Calculated properties

Within r²SCAN, Cl_O in amorphous In-Ga-Zn-O (In:Ga:Zn = 1:1:2) (charge +1, as a chloride ion, with Cl bonded to In at 2.51 Å, In at 2.57 Å) (remark: a learned potential made the glass) is found to have a highest harmonic wavenumber of the defect with the host atoms frozen of 264 cm⁻¹ and a net atomic charge of that Cl from Bader analysis of -0.63 e.
Within PBE0-D3(BJ)//ωB97X-D3(BJ), the gas-phase dissociative electron attachment e⁻ + benzotriazole → C6H4N3⁻ (SMILES c1ccc2c(c1)[N]N=N2) + H (remark: not checked against measurements) is found to have a thermochemical threshold at 0 K of 0.96 eV.
Aluminum substituting for hafnium adjacent to nitrogen substituting for oxygen in polar orthorhombic hafnia (space group Pca2_1) (in its lowest form at each charge) was studied in HSE (remark: the supercell may bias an open shell's anisotropy; not checked against measurements), where its ΔEf (q = +1, EF = E_VBM) at a hydrostatic volume change ΔV/V0 = -1.5% equals 22 meV, its ΔEf (q = +1, EF = E_VBM) at a hydrostatic volume change ΔV/V0 = +1.5% equals -41 meV, its change in defect formation energy at -2% biaxial strain in the (001) plane for charge state +1, with the Fermi level at the VBM equals -23 meV, its change in defect formation energy at +2% biaxial strain in the (001) plane for charge state +1, with the Fermi level at the VBM equals -82 meV, its ΔE^f (q = +1, EF = Ev, σ ∥ [100], ε = -1%) equals -5 meV and its ΔE^f (q = +1, EF = Ev, σ ∥ [100], ε = +1%) equals -8 meV.
Within r²SCAN+rVV10, trisilylamine adsorbed on Si(111), with one H on each top Si atom (coverage 0.87 per nm², intact) is found to have a surface preparation energy (distortion to the adsorption geometry) of 0.00 eV, an E(adsorbate in adsorbed geometry) − E(relaxed free adsorbate) of 0.00 eV, an interaction energy between the distorted adsorbate and distorted surface of -0.32 eV and a non-local van der Waals contribution to the adsorption energy of -0.27 eV.
Within r²SCAN on r²SCAN+rVV10 geometries, intact adsorbed H2Se on 0.25 ML O(fcc)/Ir(111)-(2×2) (coverage 0.98 per nm²) is found to have a work function of the adsorbate-covered surface of 4.94 eV.
aqueous [VF5(H2O)]²⁻ (octahedral, triplet) was studied in ωB97M-V/SMD//B3LYP-D4 with no outer waters, where its IAO-derived charge on the vanadium atom equals 1.54 e, its ⟨q_IAO⟩ of the F ligands equals -0.73 e, its intrinsic atomic orbital (IAO) charge of the aqua ligand equals 0.11 e, its most positive IAO partial charge among the hydrogen atoms equals 0.426 e and its spin density condensed to the vanadium atom equals 1.90.
Within ωB97M-V//ωB97X-D3(BJ), the gas-phase reaction Hf(CH3O)(MeCp)2(CH3) + cyclo[NHSiH2NHSiH2] → Hf(NHSiH2NHSiH2CH3)(CH3O)(MeCp)2 (second reactant: a molecular model of a silazane ring of two Si; surface modeled: silicon nitride) (remark: not checked against measurements; a structure keeps a stray imaginary mode) is found to have an enthalpy barrier at 298 K with respect to the free reactants on the singlet potential energy surface of 60.2 kJ/mol.
SiCl3I adsorbed on Co/Si-terminated CoSi(100) was studied in optB88-vdW//rev-vdW-DF2 (remark: the same calculation in rev-vdW-DF2 missed its lab check on binding energies), where its harmonic-oscillator adsorption free energy at 10 Pa, 200 °C equals 0.21 eV, its harmonic-oscillator adsorption free energy at 10 Pa, 300 °C equals 0.47 eV and its harmonic-oscillator adsorption free energy at 10 Pa, 400 °C equals 0.72 eV.
Within TASK on r²SCAN+rVV10 geometries, W-site-doped 2H-WS2 (P63/mmc) with an atomic ratio Nb/(W + Nb) of 3.12% (5.7×10²⁰ cm⁻³) (bulk layered crystal, periodic array of neutral dopants, at the undoped r2SCAN+rVV10 lattice, no spin-orbit coupling) (remark: not checked against measurements) is found to have a hole–dopant scattering potential (rms matrix element × cell volume) for states 0.57 Å⁻¹ apart and 0.52 eV from the band edge of 94 eV Å³.
Within r²SCAN+rVV10, a full inhibitor layer of octylphosphonic acid (bound by OctPO3H2 → PC8H18O3* + ½ H2) on clean Cu(111) (1.48 nm² cell, 5.4 molecules per nm²) is found to have a mean O–Cu bond distance between adsorbate and surface of 2.08 angstrom, a mean Bader (QTAIM) charge of a molecule's largest adsorbed fragment of -0.68 e and a Δμz of the cell relative to the uninhibited surface, with z along the outward normal and positive meaning positive end outward of 0.98 e Å.
Within r²SCAN+rVV10, an adatom of Se on free-standing monolayer GaSe (remark: the same atoms are lower as another defect; such values missed their lab check) is found to have an ε(-1/-2) − Ev of 3.04 eV, an Ec − ε(-1/-2) of -0.45 eV and an ε(-1/-2) − E_vac of -3.05 eV.
the reaction CO2* → CO* + O* on Si-terminated CoSi2(111) precovered with 3.6 CO per nm² (1.12 nm² cell) was studied in harmonic transition-state theory on r²SCAN+rVV10//rev-vdW-DF2 (remark: the same calculation in rev-vdW-DF2 missed its lab check on clean surfaces' barriers; any barrier to entering the layer is left out), where its log10 of the unblocked reaction probability per gas-surface encounter at 300 °C (no blocking by the layer) equals -1.4.
Within GGA-PBEsol, the Pt-rich antiphase boundary on (1 1 1) with displacement vector 1/2[1 0 0] in fluorite PtAl2 (remark: not checked against measurements) is found to have a specific energy of the antiphase boundary, referenced to an elemental aluminum reservoir of 0.437 J m-2.
the gas-phase reaction Si3H8 → SiH3SiHSiH3 + H was studied in r²SCAN+rVV10//PBE0-D3(BJ) (remark: not checked against measurements), where its ΔH_298K of reaction equals 343.3 kJ/mol.
Within transition-state theory on r²SCAN+rVV10 (no better than guessing on published processes), the initial uptake of tricarbonyl(2,3-dimethylbutadiene)ruthenium with no inhibitor on clean Mo(110) vs. methylated amorphous SiO2 as a proxy for SiOCH, with Si-CH3 and OH densities of 2.8 and 1.4 nm⁻² (precursor at 10 Pa) (remark: this method missed its lab check on sticking probabilities; first steps on ideal surfaces, not a film's selectivity; one patch of a glass that a learned potential made; the slab may have a lower form; this approach missed its lab check on selectivity; uptake on Mo(110) may be too high; uptake on SiOCH may be too low) is found to have an orders of magnitude by which uptake on Mo(110) is faster than on SiOCH at 150 °C of 13.3.
an O vacancy in amorphous In-Ga-Zn oxide (In:Ga:Zn = 4:1:1) (mean over sites, Fermi level at the conduction band minimum, against ½O2) was studied in DD-PBE0 (remark: a learned potential made the glass; not checked against measurements), where its E_form, charge state +2 equals 3.30 eV.
the reaction of CH3C(O)OOH with SiH2(CH3)(SiH2OH) in water to give CH3COOH and SiH2(CH3)(OSiH2OH) (undissociated molecules at 1 mol/L in pure water, no explicit solvent) was studied in r²SCAN-D4/SMD//B3LYP-D4 (remark: checked against only a few measurements), where its G(products) − G(reactants) at 25 °C equals -532.3 kJ/mol.
Within rev-vdW-DF2, the reaction Sc(acac)2* → Sc(acac)* + acac* on Al/Sc-terminated Al3Sc(111) (acac: acetylacetonate) (remark: an earlier saddle may be higher) is found to have a Sc-C bond length in the transition state (breaking bond) of 3.26 angstrom, a modulus of the imaginary harmonic frequency of the transition structure on a rigid slab of 41 cm⁻¹, a Q_ads^TS (Bader, net) of -0.99 e and a ZPE difference between transition state and initial state of 0.01 eV.
Sr-doped polar orthorhombic HfO2 (Pca2₁) with Sr on 6.25% of cation sites and charge-compensating vacancies on 3.12% of O sites ((111) film at +2% biaxial strain, one quasi-random Hf30Sr2O62 cell, single domain, axis 1 the long one and 3 along the polarization as counted from fluorite) was studied in r²SCAN+rVV10 (remark: not checked against measurements; the polar phase is strongly distorted), where its d33,eff of a clamped film along the film normal equals 2.69 pm/V.
Within ωB97X-D3(BJ), the gas-phase silylation TS for SiHCl3 + SiH2Cl2 → SiHCl2SiHCl2 + HCl (singlet path) is found to have a length of the Si-Cl bond being cleaved of 2.51 angstrom, a Mayer bond order (MBO) of the Si–Cl bond being broken of 0.55, a length of the H-Si bond being cleaved of 1.78 angstrom, a Mayer bond order (MBO) of the H–Si bond being broken of 0.30, an incipient Si–Si bond length of 2.59 angstrom and a Mayer bond order (MBO) of the Si–Si bond being formed of 0.51.
An In atom (bonded to 5 O and 1 H; to 6 O without the defect; 2.13 Å from the defect) at an O vacancy holding one H (charge +1; as H on metal; the missing O was bonded to 3 In and 1 Zn; nearest metals Zn at 1.8 Å, In at 2.1 Å, In at 2.3 Å, In at 2.6 Å and In at 3.4 Å) in indium zinc oxide (amorphous, 2 In per 1 Zn) was studied in r²SCAN (remark: such values missed their lab check, which had only other elements; a learned potential made the glass), where its ¹¹⁵In quadrupolar coupling constant C_Q equals 283 MHz and its ηQ equals 0.82.
An O atom (bonded to 2 In and 1 Zn; 3.49 Å from the defect) at interstitial H (charge -1; as H on metal; nearest metals Ga at 1.7 Å, Zn at 1.8 Å, Ga at 3.1 Å, In at 3.4 Å and In at 3.5 Å) in low-density amorphous InGaZnO4 (4.75 g/cm³) was studied in r²SCAN (remark: such values missed their lab check; a learned potential made the glass; usually not the lowest form at this charge), where its electric quadrupole coupling constant C_Q of the O-17 nucleus equals 4.23 MHz and its ηQ equals 0.42.
Within ωB97M-V//ωB97X-D3(BJ), gaseous Rh(Me-amd)(CO) (name: carbonyl(N,N'-dimethylacetamidinato)rhodium) is found to have a Rh 4d contribution to the orbital occupied by the extra electron at the optimized anion geometry of 46 %, a Rh 5s contribution to the orbital occupied by the extra electron at the optimized anion geometry of 32 %, a N 2p contribution to the orbital occupied by the extra electron at the optimized anion geometry of 6 %, a C 2p contribution to the orbital occupied by the extra electron at the optimized anion geometry of 5 % and an rms radius of the anion orbital holding the extra electron after geometry relaxation of 1.8 angstrom.
Within HSE06 on r²SCAN+rVV10 geometries, antipolar Pbca Hf0.5Zr0.5O2 co-doped with 12.5% V on the cation sublattice and 6.25% N on the anion sublattice (stress-free, one quasi-random Hf14Zr14V4O60N4 cell) (remark: not checked against measurements) is found to have a calculated energy gap (counting any defect levels) of 3.6 eV.
Within r²SCAN-D4//PBE0-D3(BJ), the gas-phase reaction InCl2(OtBu) → InCl2(OH) + Me2C=CH2 (remark: not checked against measurements) is found to have a ΔH_298K for the reaction of 67.3 kJ/mol.
Within r²SCAN, S substituting for Si at the coincidence interface of C54 TiSi2(001) with bcc Ta(110) (one solute atom per 1.18 nm², matched at 6:15 surface cells, rotated by 10.7°, Ta strained by 1.6% and 0.2%, with a the shortest axis and c the longest) (remark: this method missed its lab check; an idealized interface, with no sites tried inside the Ta; the conductor would break within itself first) is found to have a solute-induced change in the work of separation per solute atom in the Rice-Wang model, solute on the TiSi2 side after fracture (negative = embrittling) of -0.90 eV and a ΔW_sep (solute on the TiSi2 fracture surface) of -0.12 J m-2.
A Si dangling bond (backed by three Si, a centre of the Pb family) with B in place of the Si near the interface of SiO2 on (001) silicon (model 3) (0.9 Å into the Si from interface 1) was studied in HSE (remark: one site in one model; this method missed its lab check), where its isotropic hyperfine coupling constant A_iso of the 11B nucleus with the most spin density, charge state -1 equals 52.8 MHz.
Within r²SCAN (VASP), substitutional Rh on the Ru site at the (111) intrinsic stacking fault in ruthenium (Ru) (space group Fm-3m) is found to have a relaxation volume at a bulk-like site far from the fault plane of 0.1 Å^3.
Within r²SCAN+rVV10, the band of the Hf-N stretch of N bonded to two C and Hf (mixed with the skeletal bend at N bonded to two C and Hf; the lower in wavenumber of 2 such; one mode per cell) at the reacting site before the step O-H* + O-Hf(C5H5)(NMe2)2* → (O)2Hf(C5H5)(NMe2)* + HNMe2 (earlier: HfCp(NMe2)3 binds at O-H and loses NMe2 as HNMe2) on amorphous SiO2 with 4.1 OH per nm² (1.5 nm² cell) (remark: such values missed their lab check in r2SCAN+rVV10; one small patch, and a learned potential made the glass) is found to have a vibrational frequency in the harmonic approximation of 509 cm⁻¹ and a harmonic band position after H → D exchange of 452 cm⁻¹.
Lead substituting for zirconium in m-zirconium dioxide (in its lowest form at each charge) was studied in HSE (remark: not checked against measurements), where its lowest eigenvalue of the elastic dipole tensor in charge state -2, with the Fermi level at the VBM (positive for lattice expansion) equals 13.4 eV, its middle principal elastic dipole moment at charge -2, Fermi level at VBM (sign convention: positive expands the crystal) equals 21.1 eV and its largest principal elastic dipole component, q = -2, Fermi level referenced to and set at the VBM (positive sign for lattice dilation) equals 28.0 eV.
SiCl-covered Pt(111) (1.29 nm² cell) was studied in r²SCAN+rVV10//rev-vdW-DF2, where its adlayer energy of formation normalized per adsorbate, 0.8 adsorbates per nm², reference gases SiH4, HCl and H2 equals -3.57 eV, its adlayer energy of formation normalized per adsorbate, 3.1 adsorbates per nm², reference gases SiH4, HCl and H2 equals -3.44 eV, its adlayer energy of formation normalized per adsorbate, 6.2 adsorbates per nm², reference gases SiH4, HCl and H2 equals -3.36 eV and its adlayer energy of formation normalized per adsorbate, 7.0 adsorbates per nm², reference gases SiH4, HCl and H2 equals -3.30 eV.
Within r²SCAN, interstitially incorporated Ru in H-containing amorphous SiBCN (8% H) (mean over cells' lowest sites) (remark: not checked against measurements; the glass is a bond-switching model; the guest binds to a flaw of the glass in some cells; charge or spin leaves the guest in some cells) is found to have an ε(+2/+1) − Ev of 0.35 eV and an ε(+1/0) − Ev of 0.65 eV.